Computed values

gas-phase reaction Co(tmeda)Cl2 → Co(CH3N(CH2)CH2CH2N(CH3)CH3)Cl + HCl, tmeda: tetramethylethylenediamine | ωB97M(2)//ωB97M-V (remark: the same calculation in ωB97M-V missed its lab check on main-group barriers; the saddle lies below the separated products; a bond opens before this saddle, over an unknown barrier) | activation enthalpy at 298 K (one step): 232.7 kJ mol⁻¹
formation of Rh(NH2)2Cl(CO)2 from RhCl(CO)2 and N2H4 by gas-phase oxidative addition | CCSD(T)//ωB97X-D3(BJ) (remark: the same calculation in ωB97M-V missed its lab check on activation energies; spin-contaminated; its basis overbinds saddles with such heavy atoms, so the barrier is probably too low) | enthalpy of the singlet transition state relative to the separated reactants at 298 K: 31.5 kJ mol⁻¹
the gas-phase reaction SiMe2Cl2 + HF → SiMe2FCl + HCl | ωB97M-V//PBE0-D3(BJ) (remark: not checked against measurements; the barrier from the reactants' complex may be much higher) | apparent enthalpy barrier of the single step at 298 K, relative to infinitely separated reactants: 104.6 kJ mol⁻¹ | ΔG^‡ at 298 K, 1 bar for one step, referenced to isolated reactants: 147 kJ mol⁻¹ | ΔG^‡ at 500 K, 1 bar for one step, referenced to isolated reactants: 177 kJ mol⁻¹ | ΔG^‡ at 700 K, 1 bar for one step, referenced to isolated reactants: 207 kJ mol⁻¹
gas-phase reaction In(OEt)3 + H2O → In(OH)(OEt)2 + EtOH | ωB97M(2)//PBE0-D3(BJ) (remark: not checked against measurements; the saddle lies below the separated products; the reactants first form a complex; the barrier from the reactants' complex may be much higher) | apparent enthalpy barrier of the single step at 298 K, relative to infinitely separated reactants: -51.0 kJ mol⁻¹
gas-phase reaction Al(CH3)3 + N2H4 → Al(NH2NH)(CH3)2 + CH4 | ωB97M-V//ωB97X-D3(BJ) (remark: this method missed its lab check on activation energies) | enthalpy of the singlet transition state relative to the separated reactants at 298 K: 16.5 kJ mol⁻¹
the gas-phase reaction Al(CH3CH(CH2)CH3)2(EtCp) → Al(CH3CH(CH2)CH3)(EtCp)(CH3) + CH3CHCH2 | ωB97M-V//PBE0-D3(BJ) (remark: this method missed its lab check on main-group barriers; a bond opens before this saddle, over an unknown barrier) | activation enthalpy at 298 K (one step): 184.9 kJ mol⁻¹
the gas-phase protolysis Rh(CH2CHCH2)3 + HN(CH3)2 → Rh(CH2CHCH2)2(N(CH3)2) + CH3CHCH2 | PBE0-D3(BJ)//ωB97X-D3(BJ) (remark: the same calculation in ωB97M-V missed its lab check on activation energies; the saddle lies below the separated products) | enthalpy of the singlet transition state relative to the separated reactants at 298 K: 63.8 kJ mol⁻¹
the gas-phase reaction As(NEt2)3 + H2O → As(NEt2)2(OH) + HNEt2 | r2SCAN-D4//PBE0-D3(BJ) (remark: not checked against measurements; the barrier from the reactants' complex may be much higher) | apparent enthalpy barrier of the single step at 298 K, relative to infinitely separated reactants: 51.2 kJ mol⁻¹
O-atom transfer RhCl(PF3)(g) + N2O(g) → RhOCl(PF3)(g) + N2(g) | CCSD(T)//ωB97X-D3(BJ) (remark: the same calculation in ωB97M-V missed its lab check on activation energies; its basis overbinds saddles with such heavy atoms, so the barrier is probably too low) | ΔH‡ (298 K, triplet path, vs. separated reactants): 89.4 kJ mol⁻¹
gas-phase silylation reaction Zn(C2H5)2 + SiH4 → Zn(C2H5)(SiH3) + C2H6 | PBE0-D3(BJ)//ωB97X-D3(BJ) (remark: not checked against measurements) | enthalpy of the singlet transition state relative to the separated reactants at 298 K: 145.6 kJ mol⁻¹
gas-phase reaction MoH2Cp2 + Si(OH)(OSiH3)3 → MoHCp2(OH) + SiH(OSiH3)3, second reactant: a molecular model of a lone silanol; surface modeled: silica | PBE0-D3(BJ)//ωB97X-D3(BJ) (remark: not checked against measurements) | enthalpy of the singlet transition state relative to the separated reactants at 298 K: 175.0 kJ mol⁻¹
the gas-phase reaction NH3 + SiH(OSiH3)3 → H2 + Si(NH2)(OSiH3)3, second reactant: a molecular model of a hydride; surface modeled: silica | PW6B95-D3(BJ)//ωB97X-D3(BJ) (remark: not checked against measurements) | enthalpy of the singlet transition state relative to the separated reactants at 298 K: 136.6 kJ mol⁻¹
gas-phase reaction InH2Br → InH + HBr | CCSD(T)//PBE0-D3(BJ) (remark: not checked against measurements) | enthalpy of activation at 298 K (one step): 174.2 kJ mol⁻¹
gas-phase reaction P(nPr)3 → PH(nPr)2 + propene | r2SCAN-D4//PBE0-D3(BJ) (remark: not checked against measurements) | enthalpy of activation at 298 K (one step): 269.9 kJ mol⁻¹
the gas-phase reaction SiMe3(OEt) + NH3 → SiMe3(NH2) + EtOH | PBE0-D3(BJ) (remark: not checked against measurements; the barrier from the reactants' complex may be much higher) | apparent enthalpy barrier of the single step at 298 K, relative to infinitely separated reactants: 133.0 kJ mol⁻¹ | ΔS‡ (298 K, 1 bar), one step, relative to separated reactants: -158 J/(mol K)
gas-phase reaction BiCl3 + H2O → BiCl2(OH) + HCl | PBE0-D3(BJ) (remark: not checked against measurements; the saddle lies below the separated products; the barrier from the reactants' complex may be much higher) | apparent enthalpy barrier of the single step at 298 K, relative to infinitely separated reactants: 32.0 kJ mol⁻¹ | ΔS‡ (298 K, 1 bar), one step, relative to separated reactants: -138 J/(mol K)